Calculated properties

* gas-phase reaction Hf(CH3O)3Cp + cyclo[OSiH2OSiH2] → Hf(OSiH2OSiH2OCH3)(CH3O)2Cp, second reactant: a molecular model of a siloxane ring of two Si; surface modeled: silica: transition-state theory with Eckart tunneling on PW6B95-D3(BJ)//ωB97X-D3(BJ) (remark: not checked against measurements; in ωB97M-V at 300 °C it's limited by collisions, so only an upper bound; overstated, as the saddle lies below the reactants) log10 of the rate constant in cm³ molecule⁻¹ s⁻¹ (100 °C, high-pressure limit) -9.6, log10 of the rate constant in cm³ molecule⁻¹ s⁻¹ (200 °C, high-pressure limit) -9.5, log10 of the rate constant in cm³ molecule⁻¹ s⁻¹ (300 °C, high-pressure limit) -9.5, log10 of the rate constant in cm³ molecule⁻¹ s⁻¹ (400 °C, high-pressure limit) -9.5
* a single Mo adatom on two layers of pseudomorphic Ta on W(110): transition-state theory on RPBE with r2SCAN+rVV10's prefactor (remark: not checked against measurements; the added element's arrangement is assumed) rate per path of hopping in the easiest direction (25 °C) 11000 s⁻¹, rate per path of hopping in the easiest direction (100 °C) 530000 s⁻¹, rate per path of hopping in the easiest direction (250 °C) 4.4e+07 s⁻¹, rate per path of hopping in the easiest direction (400 °C) 5e+08 s⁻¹
* amorphous InGaZnO₄ with a surface OH density of 6.9 nm⁻², C atom (in CH3; bonded to 3 H, and to Ga of the surface) of reacted GaMe3 (split into C2H6Ga (on O) and CH3 (on Ga)), coverage 0.86 × 10¹⁴ cm⁻²: r2SCAN+rVV10 (remark: one small patch, and a learned potential made the glass; the surface is metastable, as it has a lower form; other products may be lower) bond length C-H 1.09 Å, bond length C-Ga (to the surface) 1.95 Å, height above the adsorbate-free surface's top heavy atom 0.9 Å
* the reaction Ta(NH)Cl2* → Ta(NH)Cl* + Cl* on N-terminated ε-TaN(10-11): harmonic transition-state theory on rev-vdW-DF2 (remark: this method missed its lab check on barriers; the barrier may be far too high, as the path may not begin at the reactant's lowest pose) log10 of the forward rate constant in s⁻¹ (200 °C) 6.1, log10 of the forward rate constant in s⁻¹ (300 °C) 7.3, log10 of the forward rate constant in s⁻¹ (400 °C) 8.1, log10 of the backward rate constant in s⁻¹ (300 °C, per site at unit coverages) 6.0